Calculated properties

| Formula | Space group | System | Theory | Remark | Result |
|---|---|---|---|---|---|
| a-In–Ga–Zn–O with cation ratio In:Ga:Zn = 2:1:3 | - | O atom (bonded to 2 In and 2 Zn; 3.33 Å from the defect) at an O vacancy holding one H (charge -1; as H on metal; the missing O was bonded to 2 In and 2 Zn; nearest metals Zn at 1.8 Å, Zn at 1.9 Å, In at 2.4 Å, In at 3.1 Å and Zn at 3.5 Å) | r2SCAN | not checked against measurements; a learned potential made the glass; the structure isn't a minimum in HSE06; it may ionize in a larger cell; metals trap two of the electrons, and in HSE06 such forms are almost never as stable as charge +1; without the cell's charged background, about 0.2 eV higher per unit of positive charge; with the core hole its sign may differ | initial-state O 1s core-level binding energy shift relative to the O average in the defect-free film -0.16 eV; change in the atom's initial-state O 1s binding energy on introducing the defect -0.16 eV |
| monolayer puckered GeS (free-standing) containing Se_S | - | - | dielectric-dependent range-separated hybrid r2SCAN | the defect holds the carrier little better than the perfect sheet does; one charge is never the lowest in HSE06 (negative U); such values missed their lab check | (0/-) defect level above the top of the valence band 3.25 eV; (0/-) defect level below the bottom of the conduction band 0.21 eV; Fermi-level position of the 0/-1 charge-state transition, with the vacuum level as zero -2.89 eV |
| a-In–Ga–Zn–O with cation ratio In:Ga:Zn = 3:2:1 | - | O atom (bonded to 3 In and 1 Ga; 2.51 Å from the defect) at interstitial H (charge -1; as a hydroxyl; nearest metals Ga at 2.3 Å, In at 2.3 Å, In at 2.6 Å, In at 2.9 Å and Ga at 2.9 Å) | HSE06 on r2SCAN geometries | such values missed their lab check; a learned potential made the glass; it may ionize in a larger cell; metals trap two of the electrons, and in HSE06 such forms are almost never as stable as charge +1 | ¹⁷O quadrupolar coupling constant C_Q -2.25 MHz |
| amorphous indium zinc oxide with an atomic In:Zn ratio of 1:1 | - | O atom (neighbours Zn at 1.93 Å (which has 4 O), Zn at 1.97 Å (4 O), In at 2.11 Å (6 O), Zn at 2.11 Å (4 O)), defect-free quenched configuration #5, spectral broadening 1 eV, measured ZnO peak used as the energy calibration standard | LAK with a full core hole on r2SCAN geometries | not checked against measurements; a learned potential made the glass | O K-edge peak absorption cross section (single peak) 1.01 Mb |
| low-cristobalite SiO2(101) (single-silanol coverage: 4.9 nm⁻²) | - | band of the rock of CH3 bonded to Si (mixed with the antisymmetric Si-C stretch of CH3 bonded to Si; the 3rd highest in wavenumber of 3 such; 2 modes per cell) at the reacting site before the step O-SiMe3* + AlMe3 → O-AlMe2* + SiMe4 (earlier: SiMe3(NMe2) binds at O-H and loses NMe2 as HNMe2), in-plane cell area of 1.6 nm² | r2SCAN+rVV10 | such values missed their lab check in r2SCAN+rVV10; less sure, as it couples to atoms that were held | intensity-weighted band center in the harmonic approximation 666 cm^-1; harmonic wavenumber with deuterium substituted for hydrogen 502 cm^-1 |
| *CH2CCH2 → *CH2CCH + *H over Co(0001) | - | - | rev-vdW-DF2 | not checked against measurements; the program warned about an electronic state | surface reaction energy ΔE, each adsorbate in its own cell -0.73 eV |
| the gas-phase ion-pair formation e⁻ + Ge(NMe2)3 → Ge(NMe2)2⁻ + NMe2⁺ (rearranged) + e⁻ | - | - | ωB97M-V//ωB97X-D3(BJ) | not checked against measurements | thermochemical threshold at 0 K 6.72 eV |
| VN | P-6m2 | Y migration by the vacancy mechanism, on V's site, paired with a vacancy of V | PBEsol on r2SCAN geometries | the same calculation in r2SCAN missed its lab check; a structure wasn't relaxed in its final electronic state | extrinsic diffusion activation energy (fixed vacancy concentration) 1.73 eV |
| Si3H8 adsorbed on Ni/Si-terminated NiSi(111) precovered with 2.6 PF3 per nm² | - | 1.16 nm² cell | rev-vdW-DF2 | an adsorbed state may be short-lived | longest Si-H bond length in the adsorbate 1.56 Å; length of the Si–Si bond in the adsorbed state 2.36 Å |
| amorphous InGaZnO4 with 6.9 OH per nm² | - | band of the bend of OH bonded to Ga and In (mixed with the bend of OH bonded to two Zn; the 3rd highest in wavenumber of 4 such; one mode per cell) at the reacting site after the step O-H* + O-WF5* → (O)2WF4* + HF (earlier: WF6 binds at O-H and loses F as HF), 1.2 nm² cell | r2SCAN+rVV10 | such values missed their lab check in r2SCAN+rVV10; one small patch, and a learned potential made the glass; the product may have lower forms | harmonic frequency 889 cm^-1; harmonic wavenumber with deuterium substituted for hydrogen 642 cm^-1 |
| fluorinated bixbyite In2O3(111), with 3.4 F per nm² | - | reaction In(CH3COO)2* + F* → In vacancy + InF(CH3COO)2(g) at a top In atom (originally bonded to 3 O and 3 F), 1.78 nm² cell | ωB97M-V//r2SCAN+rVV10 | not checked against measurements; a state may be metastable | energy cost of releasing the etch product from the surface into the gas phase 5.97 eV |
| hexagonal La2O3 | P-3m1 | interstitial O next to interstitial O, charge -2, on the O site with 6 La at 2.73 Å | r2SCAN | such values missed their lab check, which had only other elements | initial-state shift in La 3d core-electron binding energy (ΔCEBE) from its perfect-crystal value, for a single atom 4.2 Å from the defect center -0.41 eV; initial-state shift in La 3d core-electron binding energy (ΔCEBE) from its perfect-crystal value, for a single atom 4.3 Å from the defect center -0.22 eV; initial-state shift in La 3d core-electron binding energy (ΔCEBE) from its perfect-crystal value, for a single atom 4.7 Å from the defect center -0.40 eV; initial-state shift in La 3d core-electron binding energy (ΔCEBE) from its perfect-crystal value, for a single atom 4.9 Å from the defect center -0.13 eV; initial-state shift in La 3d core-electron binding energy (ΔCEBE) from its perfect-crystal value, for a single atom 6.1 Å from the defect center -0.41 eV; initial-state shift in La 3d core-electron binding energy (ΔCEBE) from its perfect-crystal value, for a single atom 6.9 Å from the defect center -0.37 eV |
| amorphous indium zinc oxide with an atomic In:Zn ratio of 2:1 | - | In atom (bonded to 5 O; 3.87 Å from the defect) at an O vacancy (charge +2; the missing O was bonded to 4 In; nearest metals In at 2.1 Å, In at 2.3 Å, In at 2.5 Å, In at 2.6 Å and In at 3.3 Å) | r2SCAN | not checked against measurements; a learned potential made the glass; without the cell's charged background, about 0.2 eV higher per unit of positive charge; with the core hole its sign may differ | initial-state In 1s core-level binding energy shift relative to the In average in the defect-free film -0.04 eV; change in the atom's initial-state In 1s binding energy on introducing the defect 0.12 eV |
| the reaction MoBr2* → MoBr* + Br* on Si-terminated hexagonal MoSi2(10-11) | - | - | RPBE//rev-vdW-DF2 | - | ETS − EIS, with the adsorbed reactant as initial state 0.32 eV |
| zinc blende AlN with C on 2.08% of the anion sites and O on 2.08% of the anion sites | - | Al48CN46O supercell, zero stress | r2SCAN+rVV10 | not checked against measurements | ΔE relative to wurtzite 49.6 meV per formula unit |
| layered hexagonal AlN alloyed with Mg and Si (16.7% and 16.7% of the cation sublattice, respectively), flat layers imposed | - | wz (0001) in-plane lattice, ε∥ = -2%, 1 SQS, Al32Mg8Si8N48 | r2SCAN+rVV10 | - | volume per cation 18.96 Å³; c/a lattice parameter ratio 1.537; average in-plane stress (positive = tensile, negative = compressive) -39.9 GPa |
| aminated monoclinic HfO2(001) (bridging NH2: 3.8 nm⁻², bridging OH: 3.8 nm⁻²) | - | surface Hf atom (bonded to 5 O and N, and to N of the adsorbate; 1.2 Å below the adsorbate-free surface's top heavy atom) beside reacted Sn(NMe2)4 (turned into C8H25N4Sn (with H from the slab, on Hf and N)), adsorbed at a surface density of 0.95 × 10¹⁴ per cm² | HSE06 ΔSCF on r2SCAN+rVV10 geometries | its lab check passed, but had no case like this; the surface is metastable, as it has a lower form; its calibration, in a metal, may not carry over; other products may be lower; less sure for a transition metal in a compound | Hf 4f7/2 binding energy (referenced to the vacuum level of the adsorbate-free surface, calibrated to one measured line) 20.76 eV |
| the reactant complex of the gas-phase abstraction Ru(chd)(CO)3 + O → Ru(cyclo[CH2CHCHCHCHCH])(CO)3 + OH | - | triplet; chd: 1,3-cyclohexadiene | PW6B95-D3(BJ)//ωB97X-D3(BJ) | not checked against measurements | enthalpy relative to the separated reactants at 298 K -114.9 kJ mol⁻¹ |
| oxidative addition reaction IrH(CO)3 + HI → IrH2I(CO)3 in the gas phase | - | - | ωB97X-D3(BJ) | the path may end in a higher isomer of the product | entropy of reaction at 298 K and 1 bar -153.9 J/(mol K); reaction zero-point energy change ΔE_ZPE 14.4 kJ mol⁻¹ |
| diplatinum silicide | I4/mmm, #139 | - | PBEsol + non-self-consistent spin-orbit coupling on rescaled r2SCAN geometries | not checked against measurements | bulk ballistic G/A along [100] (T = 300 K) 0.480 ×10¹⁵ S/m² |
| reaction Si(OSiH3)2F-OSiH3 + HO2⁻ (aq, Si-O cleavage, anion O-O bond kept, SiO2 cluster model) | - | 1 M etchant, 3 more waters treated explicitly, associative channel | LC-ωPBE-D3(BJ)/SMD//B3LYP-D4 | this method missed its lab check; the change with temperature is unreliable; another of the molecules may react from a side branch more easily | common logarithm of the transition-state theory (TST) rate per bond per second in 1 molar etchant at 80 °C 3.0 |
| H/4H-SiC(0001) (1 ML, Si on-top sites) | - | band of the symmetric Hf-N stretch of N bonded to two C and Hf (mixed with the rock of CH3 bonded to N; symmetric N-C stretch of CH3 bonded to N; one mode per cell) at the reacting site after the step Si-H* + Hf(NMe2)4 → Si-Hf(NMe2)3* + HNMe2, in-plane cell area of 1.0 nm² | r2SCAN+rVV10 | the product may have lower forms | harmonic frequency 552 cm^-1; harmonic wavenumber with deuterium substituted for hydrogen 484 cm^-1 |
| the gas-phase oxidative addition RhCp(CO) + GeH4 → RhH(GeH3)Cp(CO) | - | - | ωB97X-D3(BJ) | - | entropy of reaction at 298 K and 1 bar -150.3 J/(mol K); reaction zero-point energy change ΔE_ZPE 11.4 kJ mol⁻¹ |
| a-In–Ga–Zn–O with cation ratio In:Ga:Zn = 1:2:1 | - | O atom (bonded to 2 Ga and 1 Zn; to 2 Ga and 2 Zn without the defect; 2.91 Å from the defect) at an O vacancy with one H 3.3 Å away (charge -1; as H on metal; the missing O was bonded to 2 Ga and 1 Zn; the metals nearest to the vacant site are In at 1.5 Å, Ga at 1.8 Å, Zn at 2.1 Å, In at 3.2 Å and Ga at 3.3 Å) | LAK on r2SCAN geometries | such values missed their lab check; a learned potential made the glass; metals trap two of the electrons, and in HSE06 such forms are almost never as stable as charge +1 | ¹⁷O quadrupolar coupling constant C_Q 4.97 MHz |
| rutile TiO2 | P42/mnm | Au on Ti's site, net spin 0 μB at charge +1 and 1 μB at charge 0 | HISS | one charge is never the lowest (negative U); depends on the cell's size; the host also self-traps holes; a lower state was found; such barriers missed their lab check, and real ones can be far lower | height of the crossing point above the initial-state minimum in the configuration coordinate diagram, hole capture at q = 0 0.22 eV; non-radiative hole-capture barrier by Marcus theory, starting from charge state 0 0.18 eV |
| β-gallium sesquioxide | C2/m, #12 | Pb substitutional on Ga (PbGa), on Ga bonded to 6 O at 2.00 Å on average, magnetization 0 μB per cell at charge +1 and 1 μB per cell at charge 0 | r2SCAN | one charge is never the lowest (negative U); this method missed its lab check | (+/0) defect level above the top of the valence band 2.47 eV; (+/0) defect level below the bottom of the conduction band 0.55 eV |
| Ru2Al3 | I4/mmm, #139 | B interstitial defect (B_i), most favorable position, B surrounded by 2 Al and 4 Ru atoms, supplied by B2H6 decomposition with H2 evolution | r2SCAN | not checked against measurements | solution energy without ZPE correction 1.14 eV; E_sol (with ZPE) 0.82 eV |
| dissociation of Ru(C6H6)(chd)* into Ru(C6H6)* and chd* on Ru(10-11) | - | chd: 1,3-cyclohexadiene | harmonic transition-state theory on optB88-vdW//rev-vdW-DF2 | the same calculation in rev-vdW-DF2 missed its lab check on barriers; the path may rise further; only an estimate, as no saddle converged | log10 k_fwd (s⁻¹) at 200 °C 1.0; log10 k_fwd (s⁻¹) at 300 °C 3.1; log10 k_fwd (s⁻¹) at 400 °C 4.6; base-10 logarithm of the reactive sticking coefficient at 300 °C 0.0 |
| H2O adsorbed on Ir(211) precovered with 1.6 hfac per nm² | - | 1.82 nm² cell, hfac: hexafluoroacetylacetonate | r2SCAN+rVV10//rev-vdW-DF2 | the same calculation in rev-vdW-DF2 missed its lab check on clean surfaces | adsorption energy E_ads (negative = bound) -1.32 eV |
| a-In–Ga–Zn–O with cation ratio In:Ga:Zn = 1:3:6 | - | 14 O atoms (those within 4 Å of the defect) at an O vacancy holding one H (charge +1; as H on metal; the missing O was bonded to 1 Ga and 2 Zn; nearest metals Zn at 1.8 Å, Ga at 1.8 Å, Ga at 2.8 Å, Zn at 2.9 Å and Zn at 3.4 Å) | r2SCAN | not checked against measurements; a learned potential made the glass; without the cell's charged background, about 0.2 eV higher per unit of positive charge | average initial-state O 1s core-level binding energy shift relative to the same atoms in the defect-free structure 0.08 eV |
| 2H-MoS2 | P63/mmc | Cl on S's site next to N on S's site, 2H polytype, at the measured lattice, charge -1, Cs symmetry, local vibrational mode: the 4th highest of 4, mostly of atoms other than the defect's N, in a phonon gap | r2SCAN | - | fraction of the mode's kinetic energy on a Mo atom 2.00 Å from the defect's N atom (larger fraction of 2 such atoms) 0.23; kinetic energy fraction of the mode localized on the smaller contributor of the 2 Mo neighbors at 2.00 Å from the defect N 0.16; kinetic energy fraction of the mode localized on a Mo neighbor at 1.96 Å from the defect N 0.14; fraction of the mode's kinetic energy on a nearby Cl atom 0.07; fractional contribution of the defect's nitrogen atom to the kinetic energy of the mode 0.05 |
| gas-phase dissociative electron attachment e⁻ + Rh(NMe2)2 → Rh(NMe2) + NMe2⁻ | - | - | CCSD(T)//ωB97X-D3(BJ) | not checked against measurements | thermochemical threshold at 0 K 2.47 eV |